formula & space group & system & functional & result \\
\hline
RbGeICl2 & Cm & - & r²SCAN+rVV10 & atomic volume 34.7 Å3/atom \\
Sr$_{2}$CeTaO$_{6}$ & C2/m & - & r²SCAN+U & density ρ 6.56 g/cc; E$_{hull}$ (compound itself excluded from the hull) 14 meV per atom \\
Li$_{2}$VF$_{6}$ & P4$_{2}$/mnm & transition: Curie & r²SCAN+U fit to orders & Weiss temperature θ from a fit to spin-configuration energies 1 K \\
Ge$_{4}$SiS$_{6}$ & Cc & - & r²SCAN+rVV10 & net spin moment 0.00 Bohr magnetons per atom \\
Na$_{2}$MnTiS$_{4}$ & P2/m & - & hybrid DFT (HSE06) & ΔE$_{f}$ -1.34 eV atom⁻¹ \\
L21 YPd$_{2}$In & - & - & r²SCAN+rVV10 & atomic volume 19.0 Å3/atom \\
K3Co2F7 & I4/mmm & - & DFT (r2SCAN) & net spin moment 0.00 Bohr magnetons per atom \\
Zr$_{2}$VN$_{3}$ & Immm & - & DFT (r2SCAN) & ΔE$_{f}$ -1.69 eV atom⁻¹ \\